Simulation summary

Mo₂SiSe₂S₄ (#164), temperature: 500 by r²SCAN+rVV10 → maximum directional lattice thermal conductivity at 500 K from the Boltzmann transport equation with r2SCAN 32.27 W/(m K), Tr(κ_L)/3 of the isotopically pure material at 500 K (BTE, r2SCAN functional) 23.08 W/(m K), τ_4ph⁻¹/τ_tot⁻¹ for heat-carrying modes (r2SCAN-BTE, T = 500 K) 3.8 %, mean free path above which phonons carry half of the heat at 500 K (Boltzmann transport, r²SCAN) 65.0 nm, lattice contribution to the thermal conductivity along a at 500 K (Boltzmann transport, r2SCAN functional) 32.27 W/(m K), κ_L along b at 500 K (r2SCAN, phonon BTE) 32.27 W/(m K)